crystal & space group & case & functional & remark & result \\
\hline
amorphous In-Ga-Zn oxide (In:Ga:Zn = 3:2:1) & - & In atom (with a share of the trapped electrons; neighbours O at 2.16, 2.18, 2.21 and 2.37 Å; nearest metal In at 2.92 Å; 2.87 Å from the defect) at interstitial H (charge -1; as a hydroxyl; nearest metals Ga at 2.4 Å, In at 2.8 Å, In at 2.9 Å, In at 3.1 Å and Ga at 3.1 Å) & r²SCAN ΔSCF & not checked against measurements; a learned potential made the glass; metals trap two of the electrons, and in HSE06 such forms are almost never as stable as charge +1; includes a lasting rearrangement of the glass; without the cell's charged background, about 0.2 eV higher per unit of positive charge & In 3d core-level shift (CLS) from the mean In binding energy in the pristine film -0.18 eV \\
gas-phase dissociative electron attachment e⁻ + Fe(CO)3(NCMe) → Fe(CO)2(NCMe)⁻ + CO & - & NCMe: acetonitrile & ωB97M-V//ωB97X-D3(BJ) & not checked against measurements; the double hybrid and the other functionals disagree; spin-contaminated & 0 K thermochemical threshold energy 0.62 eV \\
adsorbate-free Ru(0001) & - & O atom (in C8H10O2Ru; bonded to C, and to Ru of the surface; one of 2 alike) of the adsorbed product of the step Ru(dmbd)(CO)3 → Ru(dmbd)(CO)2* + CO* (dmbd = 2,3-dimethylbutadiene), adsorbate coverage of 0.99 per nm² & PBEsol ΔSCF on r²SCAN+rVV10 geometries & not checked against measurements; the product may have lower forms & O 1s core-level shift relative to O bonded to C in gas-phase Ru(dmbd)(CO)₃, with the work function of the adsorbate-free surface added -3.16 eV \\
Zn substituting for Al at the Σ5 (310)[001] symmetric tilt grain boundary in CsCl-type RuAl & - & substituting on the most open Al site, one solute atom per 0.84 nm² & DFT-r2SCAN & not checked against measurements & segregation energy from substitutional solution in the RuAl bulk (negative when the solute is bound) -0.69 eV \\
In-Ga-Zn oxide (amorphous, 4:2:3 metal atomic ratio) & - & O atom (bonded to 2 In, 1 Ga and 1 Zn at 1.88 to 2.31 Å), undefected host, quenched structure no. 3 & HSE06 on r²SCAN geometries & such values missed their lab check; a learned potential made the glass & C_Q(¹⁷O) 2.57 MHz \\
gas-phase reaction Hf(OMe)3(OSiMe3) → Hf(OMe)3 + OSiMe3 & - & - & PBE0-D3(BJ) & - & d(Hf-O) to the leaving ligand in the reactant 1.937 Å; total Wiberg-Mayer bond order to the leaving ligand 0.92; relaxed force constant of the breaking bond 371 N/m; sum of Bader atomic charges over the leaving ligand in the reactant -0.69 e; vertical electronic dissociation energy (unrelaxed fragments) 582 kJ mol⁻¹ \\
substitutional tin (Sn_In) with additional hydrogen near the a-HfO₂/a-In₂O₃ heterointerface & - & within non-crystalline In₂O₃, 0.3 Å from interface no. 1 & DFT-HSE06 & one site in one model; shallow levels aren't counted; its depth differs with its charge & stable charge state across the a-In₂O₃ band gap 2 e \\
amorphous In-Ga-Zn oxide (In:Ga:Zn = 2:1:1) & - & In atom (bonded to 5 O; 3.60 Å from the defect) at an O vacancy (charge 0; the missing O was bonded to 1 In, 1 Ga and 1 Zn; nearest metals Ga at 1.4 Å, In at 1.8 Å, Zn at 2.0 Å, In at 3.6 Å and In at 3.8 Å) & DFT-r2SCAN & such values missed their lab check, which had only other elements; a learned potential made the glass & ¹¹⁵In quadrupolar coupling constant C_Q 286 MHz; electric field gradient asymmetry parameter 0.64 \\
monoclinic HfO₂ & No. 14 & Zr_Hf-Va_O complex, O site in a shell of 3 Hf, mean radius 2.08 Å, charge states +1 and 0 with net moments of 1 μB and 0 μB respectively, the 0 state being metastable & DFT-r2SCAN & such energies were too low in their lab check & vertical optical emission energy, conduction band to defect, charge +1 before capture 0.33 eV; vertical electron photoionization energy of the defect in charge state 0 2.19 eV \\
surface reaction Ta(CO)₃_ads → Ta(CO)₂_ads + CO_ads on Al₃Ta(110), Al termination & - & - & harmonic transition-state theory on r²SCAN+rVV10//rev-vdW-DF2 & the same calculation in rev-vdW-DF2 missed its lab check on barriers & log10 of the forward rate coefficient in s⁻¹ at 200 °C -3.7; log10 of the forward rate coefficient in s⁻¹ at 300 °C -0.8; log10 of the forward rate coefficient in s⁻¹ at 400 °C 1.2; log10 kb (s⁻¹ per site, unit coverages) at 300 °C 8.0 \\
amorphous Al₂O₃ film surface with an areal OH density of 7.2/nm² & - & reaction O-H* + SiH3Cl → O-SiH3* + HCl, 1.11 nm² supercell & r²SCAN+rVV10 & one patch of a glass that a learned potential made; other bonds change too; the slab has a lower form & product-state length of the newly formed Si–O bond 1.61 Å \\
α-quartz SiO₂ & - & Al_Si-C_O complex, C1 geometry, q = +3 & DFT-r2SCAN & the structure may be metastable in r2SCAN & C-O bond distance at the defect site 1.116 Å; total spin magnetic moment 0 μ_B \\
pristine TiN(100) & - & reaction Hf(NMe2)4 → C8H23HfN4* + H* (by C-H scission, with the H going to the surface's N; Hf(NMe2)4 = tetrakis(dimethylamido)hafnium), 1.16 nm² supercell & rev-vdW-DF2//r²SCAN+rVV10 & r2SCAN+rVV10 missed its lab check on barriers; crowded by its periodic images & ΔE‡ (from the adsorbed state) 1.32 eV; transition-state energy relative to the separated reactants -1.20 eV \\
gas-phase dissociative ionization e⁻ + AlCl(NHtBu) → AlCl⁺ + NHtBu + 2 e⁻ & - & - & B2GP-PLYP-D3(BJ)//ωB97X-D3(BJ) & not checked against measurements & 0 K thermochemical threshold energy 11.42 eV \\
In-Ga-Zn oxide (amorphous, 4:1:1 metal atomic ratio) & - & O atom (bonded to 3 In and 1 Ga; 3.88 Å from the defect) at interstitial H (charge -1; as a hydroxyl; nearest metals Ga at 2.5 Å, In at 2.6 Å, In at 2.7 Å, Ga at 2.8 Å and In at 3.1 Å) & DFT-r2SCAN & such values missed their lab check; a learned potential made the glass; metals trap two of the electrons, and in HSE06 such forms are almost never as stable as charge +1; includes a lasting rearrangement of the glass & C_Q(¹⁷O) 2.41 MHz; electric field gradient asymmetry parameter 0.29 \\
near-interface H interstitial in nitrided SiO₂/4H-SiC on the polar faces & - & 2.1 Å into the 4H-SiC from interface 2, the C face, (000-1), of 4H-SiC against nitrided SiO2, bonded to 1 C at charge +1, bonded to 1 C at charge -1, Fermi level at the VBM of 4H-SiC, against H2 molecules & HISS & one site in one model; not checked against measurements & E_f (q = +1) -0.63 eV; E_f (q = 0) 0.73 eV; E_f (q = -1) 2.69 eV \\
SiMe3(OMe) adsorbed on Si(100)-(2×1), with one H on each dimer atom & - & coverage 0.85 per nm², intact & r²SCAN+rVV10 & - & shortest nonbonded distance from O of the adsorbed species to H of the substrate surface 2.46 Å; largest adsorption-induced change in Si-C bond length 0.012 Å \\
dissociation of adsorbed Al(CH₃)₂F to adsorbed Al(CH₃)F and CH₃ on IrAl(110) & - & - & non-spin-polarized r²SCAN+rVV10//rev-vdW-DF2 in VASP & the same calculation in rev-vdW-DF2 missed its lab check; these minima needn't be the lowest & activation barrier of the forward step, referenced to the local minimum just before the saddle point 0.183 eV; transition-state energy relative to the local minimum just after it on the reaction path 0.292 eV \\
a-WO₃ surface (4.1 OH nm⁻²) representing the native oxide of tungsten & - & reaction O-H* + Ru(cymene)(chd) → O-Ru(chd)(cymene·H)* (Ru(cymene)(chd) = (1,3-cyclohexadiene)(p-cymene)ruthenium), lateral cell area 1.46 nm², under 10 Pa of gas & transition-state theory on r²SCAN+rVV10 & this method missed its lab check on sticking probabilities; a lower path may exist; an electron probably moves on adsorption; one patch of a glass that a learned potential made; the adsorbed molecule is an ion; the product can fall back, so it assumes a further step that takes 1 s & log₁₀ of the net reaction rate per surface site (s⁻¹) at 150 °C, side reactions ignored -9.6; log₁₀ of the net reaction rate per surface site (s⁻¹) at 250 °C, side reactions ignored -8.0; log₁₀ of the net reaction rate per surface site (s⁻¹) at 350 °C, side reactions ignored -7.0; log₁₀ of the net reaction rate per surface site (s⁻¹) at 450 °C, side reactions ignored -7.6 \\
In-doped wurtzite GaN with In on 25% of cation sites & - & zero external stress, random alloy modelled by one Ga₃₆In₁₂N₄₈ SQS & r²SCAN+rVV10 & not checked against measurements & c-axis longitudinal acoustic velocity with piezoelectric stiffening 7.40 km/s \\
cubic BAs & F-43m & interstitial Ti & DFT-r2SCAN & the spin is unsure; a lower state may be missing & no. of unpaired electrons for defect charge +2 2; no. of unpaired electrons for defect charge -1 1; on-site magnetic moment of Ti in the +2 charge state, integrated over the PAW sphere 0.99 μ_B; on-site magnetic moment of Ti in the -1 charge state, integrated over the PAW sphere 0.39 μ_B \\
loss of one F atom from adsorbed NbF₂ to the surface, forming NbF* and F*, on Si-terminated NbSi₂(101̄2) & - & - & optB88-vdW//rev-vdW-DF2 & this method puts whole depositions too far uphill; the surface itself rearranges & ΔE_rxn (species adsorbed separately) -0.29 eV \\
MoO2Br2 adsorbed on Mo(111) & - & - & rev-vdW-DF2 & - & shortest bond between an Mo atom of the adsorbate and an Mo atom of the surface 2.62 Å; nearest-neighbour Br_ads–Mo_surf distance 2.67 Å; nearest-neighbour O_ads–Mo_surf distance 1.86 Å; maximum Mo-Br bond length within the adsorbate 2.76 Å; maximum Mo-O bond length within the adsorbate 2.01 Å \\
excess carbon atom in a-Ta₄N₅ & - & in one cell, at the most stable site, with nearby atoms Ta 2.08, Ta 2.13, Ta 2.13, Ta 2.19, Ta 2.32 Å away, without zero-point energy & DFT-r2SCAN & not checked against measurements; a learned potential made the glass & solution energy at the most stable site (per atom, from diamond) 0.18 eV \\
gaseous Fe(CO)3 & - & name: tricarbonyliron & ωB97X-D3(BJ) & - & shortest center-to-ligand Fe-C distance 1.821 Å; center-to-ligand d_max(Fe–C) 1.862 Å; C-Fe-C bond angle (min.) 101 °; largest ∠C–Fe–C 157 ° \\
CuAl₂ & No. 140 & isolated 1.87 nm thick (101) slab, 30 atomic layers thick, terminated on each side by Al 0.34 Å above the next Cu plane before relaxation, current in the [11̄1̄] direction at 300 K & PBEsol on rescaled r²SCAN geometries & not checked against measurements & ballistic conductance per unit width for a Fermi level shift of -0.2 eV 14.0 G₀/nm; ballistic conductance per unit width for a Fermi level shift of -0.1 eV 15.1 G₀/nm; ballistic conductance per unit width for a Fermi level shift of +0.1 eV 14.4 G₀/nm; ballistic conductance per unit width for a Fermi level shift of +0.2 eV 14.2 G₀/nm \\
pair of neutral Al and Xe atoms in vacuum & - & lowest-lying state found, unrestricted orbitals & scalar-relativistic r²SCAN & - & 2M_S at R = 2 Å 1; 2M_S at R = 2.2 Å 1; 2M_S at R = 2.4 Å 1; 2M_S at R = 2.6 Å 1; 2M_S at R = 2.8 Å 1; 2M_S at R = 3 Å 1 \\
(Nb, N) co-substituted perovskite SrTiO₃ (1 Nb on Ti sites and 1 N on O sites per 8 formula units) & - & minimum-energy configuration among those sampled, fully optimized, P1 symmetry, a ≤ b ≤ c in pseudocubic notation & PBEsol on r²SCAN+rVV10 geometries & not checked against measurements & a-axis Born effective charge averaged over the N atoms -2.13 e; average Z*bb(N) -2.17 e; ⟨Z*cc⟩ of N -6.51 e \\
pair of neutral S and W atoms in vacuum & - & lowest electronic state found, classical scattering, repulsive part of the potential, vs. center-of-mass energy & scalar-relativistic LDA & not checked against measurements & transport cross section at 100 eV 3.96 Å²; transport cross section at 300 eV 2.49 Å²; transport cross section at 1000 eV 1.32 Å²; transport cross section at 3000 eV 0.681 Å² \\
Nb₂N & No. 162 & W in solid solution, element-rich limits at μi = μi(pure element) or where a vacancy formation energy reaches zero, other compounds neglected & optB86b-vdW on r²SCAN geometries & the same calculation in r2SCAN missed its lab check & Q (V_Nb mechanism, equilibrium, Nb-rich, from the most stable site) 6.47 eV; equilibrium activation energy Q for diffusion via Nb vacancies in the N-rich limit, measured from its lowest-energy site 4.90 eV \\
interstitial O₂ in amorphous In-Zn-O (In:Zn = 2:1) & - & void-adjacent site where it sits as triplet O₂ in charge state 0, one O not bonded to any metal, the other bonded to In at 2.56 Å & DFT-r2SCAN & a learned potential made the glass; not checked against measurements, and a related check on crystals missed; one site in one model; in a larger cell the conduction band may take its electrons & defect correlation energy U_eff -0.40 eV \\
zinc-blende InP & F-43m & Ga on In's site, with the pure elements as reservoirs & rev-vdW-DF2 with HSE06 band edges & not checked against measurements & ΔHf (EF = E_VBM + Eg/2) -0.38 eV; q minimizing the formation energy E_f(q) at EF = Eg/2 above the VBM 0.00 e \\